{"compound": "a shorted capacitor of tetragonal (P4mm) KNbO3 (001) between VO2-ended SrVO3(001) electrodes", "system": "17 cation planes thick, ending in KO, cubic perovskite SrVO3 strained to fit the film, abrupt single-domain model, at the interface that the polarization points away from", "method": "r²SCAN+rVV10", "remark": "not checked against measurements", "number of contacts per unit area between film O and electrode V atoms [per nm²]": 6.3, "length of the shortest contact between oxygen in the film and vanadium in the electrode [Å]": 1.73, "⟨d⟩ of O(film)–V(electrode) contacts [Å]": 1.73, "number of contacts per unit area between film K and electrode O atoms [per nm²]": 25.4, "length of the shortest contact between potassium in the film and oxygen in the electrode [Å]": 2.80, "⟨d⟩ of K(film)–O(electrode) contacts [Å]": 2.80}
{"compound": "a shorted capacitor of tetragonal (P4mm) PbTiO3 (001) between V(001) electrodes", "system": "17 cation planes thick, ending in PbO, bcc V strained to fit the film, abrupt single-domain model, at the interface that the polarization points toward", "method": "r²SCAN+rVV10", "remark": "not checked against measurements; the electrode is strained by up to 7.9%", "number of contacts per unit area between film O and electrode V atoms [per nm²]": 6.6, "length of the shortest contact between oxygen in the film and vanadium in the electrode [Å]": 1.98, "⟨d⟩ of O(film)–V(electrode) contacts [Å]": 1.98, "number of contacts per unit area between film Pb and electrode V atoms [per nm²]": 33.2, "length of the shortest contact between lead in the film and vanadium in the electrode [Å]": 2.66, "⟨d⟩ of Pb(film)–V(electrode) contacts [Å]": 3.19}
{"compound": "t-PbTiO₃(001) (space group P4mm) between VN(001) electrodes in short circuit", "system": "17 cation planes thick, ending in TiO2, rock-salt VN strained to fit the film, abrupt single-domain model, at the interface that the polarization points toward", "method": "r²SCAN+rVV10", "remark": "not checked against measurements; the electrode is strained by up to 5.3%", "number of contacts per unit area between film O and electrode V atoms [per nm²]": 13.3, "length of the shortest contact between oxygen in the film and vanadium in the electrode [Å]": 2.06, "⟨d⟩ of O(film)–V(electrode) contacts [Å]": 2.06, "number of contacts per unit area between film Ti and electrode N atoms [per nm²]": 6.6, "length of the shortest contact between titanium in the film and nitrogen in the electrode [Å]": 2.13, "⟨d⟩ of Ti(film)–N(electrode) contacts [Å]": 2.13}
{"compound": "short-circuited metal-ferroelectric-metal capacitor of P4mm BaTiO₃(001) with VO₂-terminated SrVO₃(001) as the metal", "system": "17 cation planes thick, ending in BaO, cubic perovskite SrVO3 strained to fit the film, abrupt single-domain model, at the interface that the polarization points toward", "method": "r²SCAN+rVV10", "remark": "not checked against measurements", "number of contacts per unit area between film O and electrode V atoms [per nm²]": 6.4, "length of the shortest contact between oxygen in the film and vanadium in the electrode [Å]": 2.02, "⟨d⟩ of O(film)–V(electrode) contacts [Å]": 2.02, "number of contacts per unit area between film Ba and electrode O atoms [per nm²]": 25.4, "length of the shortest contact between barium in the film and oxygen in the electrode [Å]": 2.79, "⟨d⟩ of Ba(film)–O(electrode) contacts [Å]": 2.79}